| compound | symmetry | system | method | remark | cell spin magnetic moment [μ_B] | largest single-site spin moment (m_max) [μ_B] |
|---|---|---|---|---|---|---|
| Ca5As4P4 | C2/m | substitutional Sn on the As site (Sn_As), 1 in 8 | LDA | doubtful | 0.329 | 0.100 |
| Hg3ZrSe2Cl6 | P21/c | Ga substituting for Hg (site 1 of 2), 1 in 6 | LDA | doubtful: the moment doesn't fit the electron count, so bands are partly filled on this k-mesh | 0.818 | 0.153 |